Calculated properties

[HSE06+rVV10 on r2SCAN+rVV10 geometries] one Ca atom on free-standing monolayer 1T-HfSe2 with one Se vacancy in the upper face, where it lands from above, in a periodic sheet of 47 atoms (remark: the spin state depends on the k-mesh): HOMO level, with the atom-side vacuum level as zero = -4.32 eV, LUMO energy referenced to vacuum at the atom-bearing face = -4.06 eV
[HSE06+rVV10 on r2SCAN+rVV10 geometries] Pb/1H-MoS2 free-standing monolayer with a four-S vacancy cluster made of two adjacent empty columns (one Pb atom), landing site, 77 atoms in the sheet supercell: HOMO level, with the atom-side vacuum level as zero = -5.91 eV, LUMO energy referenced to vacuum at the atom-bearing face = -4.89 eV
[r2SCAN+rVV10] single Cr atom on free-standing 1L 1H-MoS2 with one S vacancy in the upper face at ε = +6% (biaxial tension), adsorption from the upper side, 80 sheet atoms per supercell: HOMO level, with the atom-side vacuum level as zero = -5.61 eV, LUMO energy referenced to vacuum at the atom-bearing face = -5.44 eV